[PET-OMat-S (machine-learned potential)] V₆AlSn (Amm2): bulk modulus = 151 GPa
[DFT (PBEsol)] SrCO₃ (R3m): mean electron mass = 0.82 electron masses
[r2SCANh] B4PAs2Sb (R3m), +1% biaxial strain in the (11-20) plane, other dimensions held: theoretical smallest direct gap = 2.332 eV, energy relative to the unstrained cell = 3.212 meV/atom, mean in-plane stress, positive in tension = 3.557 GPa
[DFT (r2SCAN)] Cu₂GeTe₃ (Imm2), -2.25% uniaxial strain along [001]: longest distance from Ge to its first shell of neighbours = 2.706 Å, mean transverse strain = 0.859 %
[DFT (r2SCAN)] Eu2FeH6 (Fm-3m), -1% biaxial strain in the (001) plane (remark: without LO-TO splitting): top optical phonon = 1625 cm⁻¹
[MACE-MPA-0 (machine-learned potential)] AcLuS₃ (Cmcm): bulk modulus = 73 GPa
[SevenNet-l3i5 (machine-learned potential)] CaMn2As2 (P-3m1), +1% biaxial strain in the (0001) plane (remark: not the ground state): volume = 19.6 Å³ per atom
[SevenNet-0 (machine-learned potential)] Sc₆TeS₁₂ (R3̄) (remark: without LO-TO splitting): top optical phonon = 343 cm⁻¹
[SOGGA11] Au₂Ag₂SnSb (I4mm): density of states within about 0.2 eV of the Fermi level = 0.359 states/eV per atom
[optB88-vdW] V2AlC MAX phase (P63/mmc), -3% uniaxial strain along [11-20]: volume = 11.8 Å³ per atom
[r2SCAN+SOC] Nb₆RuSn (Pm3̄): volume = 17.8 Å³ per atom
[DFT (PBEsol)] TiTa₂Nb₃N₆ (P3m1): volume = 10.5 Å³ per atom
[r2SCAN-L] MgRuPdIn (F-43m), -0.8% biaxial strain in the (111) plane: volume = 16.1 Å³ per atom
[r2SCAN+SOC] RbKBaSnI₆ (R3): volume = 50.4 Å³ per atom
[PET-MAD-S 1.6 (machine-learned potential)] LuTaS4 (C2/c), +1.5% uniaxial strain along [001]: volume = 21.1 Å³ per atom
[vdW-DF-cx] MgPdZn₂ (P4/mmm): lowest optical phonon at the zone centre (negative if imaginary) = 112.6 cm⁻¹